C15b YbCu4In, neutral ytterbium vacancy defect (VYb), 24-atom simulation cell
functional: r2SCAN
remark: doubtful: the average over energy may be far from the value at the Fermi level itself, and can even change the other way
D(E) averaged from about 0.4 eV below to about 0.4 eV above E_F: 1.509 states/eV per atom

Ta2Nb4As3P3 [Cm, #8], silicon substituting for phosphorus (SiP) (next to 5 Nb and 1 Ta), 1/9 substitution
functional: optB88-vdW
D(E) averaged from about 0.4 eV below to about 0.4 eV above E_F: 0.343 states/eV per atom